Simulation summary

aqueous cleavage of the Si-H bond of Si(SiH3)3-H (a cluster model of silicon) by two HF, 1 M pre-complexed etchant, +3 explicit H2O, direct reaction, no adduct formed / LC-ωPBE-D3(BJ)/SMD//B3LYP-D4 (remark: this method missed its lab check) / effective activation Gibbs energy at 25 °C (maximum rise above the lowest preceding minimum, reactants included) 105.2 kJ mol⁻¹ / log10 k (Eyring, per bond, k in s⁻¹, 25 °C, 1 M preassociated etchant) -5.6
the aqueous cleavage of the Si-O bond of SiH2(OSiH3)-OSiH3 (a cluster model of hydrogen silsesquioxane) by H3PO4, 3 further explicit waters, etchant at 1 mol/L, associative path / r²SCAN-D4/SMD//B3LYP-D4 (remark: this method missed its lab check) / effective activation Gibbs energy at 25 °C (maximum rise above the lowest preceding minimum, reactants included) 63.2 kJ mol⁻¹ / base-10 logarithm of the per-bond Eyring rate in s⁻¹ at 25 °C and an etchant concentration of 1 mol L⁻¹ 1.7
H₃PO₄-mediated Si–N bond cleavage in the Si(NH₂)₃-NH₂ cluster model of SiN_x in water, 3 additional explicit water molecules, 1 M etchant, associative pathway, not the lowest path found / PBE0-D3(BJ)/SMD//B3LYP-D4 (remark: this method missed its lab check; ωB97M-V's Si-N barriers are far below those from measured etch rates) / effective activation Gibbs energy at 25 °C (maximum rise above the lowest preceding minimum, reactants included) 45.2 kJ mol⁻¹
reaction of the HF₂⁻ anion with Si(OSiH₃)₂F–OSiH₃ (model compound for SiO₂) that cleaves the Si–O linkage in water, 3 extra explicit H2O, [etchant] = 1 M, second alternative to the lowest path found, associative / ωB97M-V/C-PCM//B3LYP-D4 (remark: this method missed its lab check) / effective activation Gibbs energy at 25 °C (maximum rise above the lowest preceding minimum, reactants included) 56.3 kJ mol⁻¹